{"formula": "quartz (SiO2)", "sg": "P3221", "case": "antimony substitutional on silicon (SbSi), charge 0, spin 1/2, about C1 symmetry, nucleus: O with 1 Si at 1.62 Å and 1 Sb at 1.97 Å, 1.97 Å from the atom with the most spin", "xc": "DFT-HSE06", "smallest-magnitude principal value of the ¹⁷O hyperfine tensor [MHz]": -58.7, "principal component of A(¹⁷O) with the second-largest magnitude [MHz]": -58.9, "¹⁷O A-tensor eigenvalue of largest magnitude [MHz]": -182, "core spin-polarisation contribution to A_iso(¹⁷O) [MHz]": 33.4}
{"formula": "monoclinic HfO2", "sg": "P21/c", "case": "N on O's site next to Si on Hf's site, charge +2, spin 1/2, on the O site with 3 Hf at a mean 2.08 Å, about C1 symmetry, nucleus: O with 1 N at 1.36 Å and 2 Hf at 2.07 to 2.18 Å, 1.36 Å from the atom with the most spin", "xc": "DFT-HSE06", "smallest-magnitude principal value of the ¹⁷O hyperfine tensor [MHz]": 10.6, "principal component of A(¹⁷O) with the second-largest magnitude [MHz]": 14.3, "¹⁷O A-tensor eigenvalue of largest magnitude [MHz]": -82.2, "core spin-polarisation contribution to A_iso(¹⁷O) [MHz]": 24.4}